Computed values

1. (100) Ca₆GeO₈ surface (No. 225), top layer O, then Ca₄O₂ and, on the other side, top layer Ca₂GeO₄, then O: r²SCAN avg. surface energy γs 0.68 J/m2, energy of filled surface states above the top of the valence band 0.42 eV, mean tensile surface stress τ (in-plane average) 1.5 N/m
2. (101) As₂CdSn surface (No. 115), top layer a half layer of As, then CdSn: r²SCAN+rVV10 avg. surface energy γs 0.92 J/m2, mean tensile surface stress τ (in-plane average) 0.9 N/m
3. (103) GeTiY surface (No. 139), top layer Ti, then Ge and, on the other side, top layer Ge, then Y₂Ti: r²SCAN avg. surface energy γs 1.69 J/m2, mean tensile surface stress τ (in-plane average) 0.8 N/m
4. La3Pd5Si (Imma), (010) surface, ending in half a plane of Pd over La and, on the other side, ending in half a plane of Pd over LaPdSi: r²SCAN avg. surface energy γs 1.26 J/m2, mean tensile surface stress τ (in-plane average) 0.9 N/m
5. (101) GeLa₄Se₃ surface (No. 139), top layer LaSe, then LaSe and LaGe and, on the other side, top layer LaSe, then LaGe: r²SCAN+rVV10 avg. surface energy γs 1.01 J/m2, mean tensile surface stress τ (in-plane average) 0.7 N/m
6. (011̄20) HgIn₄P₄S surface (No. 160), top layer In₄P₄S, then Hg and, on the other side, top layer Hg, then In₄P₄S: r²SCAN+rVV10 avg. surface energy γs 0.77 J/m2, mean tensile surface stress τ (in-plane average) 0.5 N/m
7. (111̄) AgGaSSe surface (No. 9), top layer S, then Ga and, on the other side, top layer Ag, then S: r²SCAN avg. surface energy γs 0.43 J/m2, mean tensile surface stress τ (in-plane average) -0.2 N/m
8. (001) O₃RuSr surface (No. 20), top layer a half layer of O, then SrO, O and Ru and, on the other side, top layer a half layer of O, then Ru: r²SCAN avg. surface energy γs 1.44 J/m2, mean tensile surface stress τ (in-plane average) -0.8 N/m